Computed values

| formula | symmetry | system | functional | result |
|---|---|---|---|---|
| LaAuIn₅ | P4/mmm | Pb_In (12-fold site), 1-in-20 replacement | r2SCAN meta-GGA | density of states within about 0.4 eV of the Fermi level 0.431 states/eV per atom |
| PdSn₆Bi₂ | P31m | - | GGA-PBEsol | lattice constant a 8.158 Å; lattice constant c 4.165 Å |
| AgTaS3 | Cmcm | Au substituting for Ag, 1 in 6 | GGA-PBEsol | substitution energy 0.22 eV |
| Mg₂Ir₅GaB₂ | P4/mbm | - | r2SCAN meta-GGA | lattice constant a 9.404 Å; lattice constant c 2.923 Å |